monoclinic InGaO3, neutral Li interstitial defect, 30-atom supercell, referenced to the pure elements | r2SCAN | defect formation energy: -0.4 eV
hexagonal KBa3Ru2O9 (No. 194), neutral O vacancy (6-fold site), 30-atom supercell, referenced to the pure elements | LDA (remark: doubtful: it includes the strain energy of another functional's geometry) | defect formation energy: 3.3 eV
trigonal In2Ga2SSe3 (No. 156), neutral In interstitial, 32-atom supercell at -0.5% equibiaxial strain parallel to (0001), pure elements as reservoirs | PET-MAD-S 1.6+D3(BJ) (machine-learned potential) | defect formation energy: 1.3 eV
monoclinic Ga5AlN6 (No. 8), neutral antisite Al on the Ga sublattice (site 3 of 5), 24-atom supercell, referenced to the pure elements | PBEsol | defect formation energy: -1.7 eV